GGA-PBEsol predicts that Ge2 Ni1 Pt1 in P2₁/m, no. 11 has an a-axis lattice constant of 5.440 Å, a lattice parameter b of 3.599 Å, a lattice constant c of 6.004 Å, a density ρ of 11.27 g/cc, an average nearest-neighbor distance of 2.390 Å and a conventional unit cell angle β of 90.09 °. MACE-MPA-0+D3(BJ) (machine-learned potential) gives a Brᵢ[0] center in Br2 F8 K1 Na1 in I422, no. 97 (24-atom cell, from the pure elements) an E_form of 0.7 eV. GGA-PBEsol gives a (110)-oriented surface of Co1 Fe1 in Cmme, no. 67 (9.1 Å film) a net magnetic moment μ of 2.1 μB/atom. DFT-LDA predicts that the (0001) surface of hexagonal Na3Bi in P63/mmc (9.6 Å film) has a surface formation energy of 0.3 J m⁻². r²SCAN predicts that a V_O[0] center (next to 1 Si) in Ge1 O8 Si1 Zr2 in C2, no. 5 (24-atom cell) has a mean outward NN displacement Δr around the defect of -0.176 Å and a largest displacement of a host atom of 0.178 Å. GGA-PBE gives B3 Ba3 F3 Mg2 O9 Zn1 in R3, no. 146 a me* of 0.50 m0. GGA-PBE predicts that a V_Sn[0] center (site 6 of 6) in Ge1 O8 Sn3 in Pmm2, no. 25 (24-atom cell, from the pure elements) has an E_form of 11.2 eV. GGA-PBEsol predicts that a (11-20)-oriented surface of Al1 In1 O3 in R3c, no. 161 (10.3 Å film) has an ionization potential of 6.6 eV.